First-principles data

## elementary step CFO* + * → CO* + F* on Ru(0001)
harmonic transition-state theory on RPBE//rev-vdW-DF2 results
200 °C forward rate constant, log10(k/s⁻¹): 8.8
300 °C forward rate constant, log10(k/s⁻¹): 9.5
400 °C forward rate constant, log10(k/s⁻¹): 10.0
log₁₀(k_−1/s⁻¹), reverse step, per site with θ = 1 for each reacting adsorbate, T = 300 °C: -1.5

## CH3NC(CH3)(O)NCH3(ads) → CH3NC(CH3)O(ads) + CH3N(ads) on Rh(111)
harmonic transition-state theory on RPBE//rev-vdW-DF2 results
200 °C forward rate constant, log10(k/s⁻¹): 11.8
300 °C forward rate constant, log10(k/s⁻¹): 12.2
400 °C forward rate constant, log10(k/s⁻¹): 12.4
log₁₀(k_−1/s⁻¹), reverse step, per site with θ = 1 for each reacting adsorbate, T = 300 °C: -9.2

## surface reaction CH3OH(ads) + O(ads) → CH3O(ads) + OH(ads) on Mo(321)
harmonic transition-state theory on r2SCAN+rVV10//rev-vdW-DF2 results
remark: the same calculation in rev-vdW-DF2 missed its lab check on barriers; a lower minimum lies just before the saddle; no saddle was found on the path
log10(kf/s⁻¹) at 200 °C, per site at unit coverages: 13.0
log10(kf/s⁻¹) at 300 °C, per site at unit coverages: 13.1
log10(kf/s⁻¹) at 400 °C, per site at unit coverages: 13.1

## surface reaction CHCHCHCCHCHO(ads) + O(ads) → CHCHCHCCHCO(ads) + OH(ads) on Ir(111)
harmonic transition-state theory on rev-vdW-DF2 results
remark: this method missed its lab check on barriers
log10(kf/s⁻¹) at 200 °C, per site at unit coverages: -3.3
log10(kf/s⁻¹) at 300 °C, per site at unit coverages: -0.4
log10(kf/s⁻¹) at 400 °C, per site at unit coverages: 1.6
log₁₀(k_−1/s⁻¹), reverse step, per site with θ = 1 for each reacting adsorbate, T = 300 °C: -2.4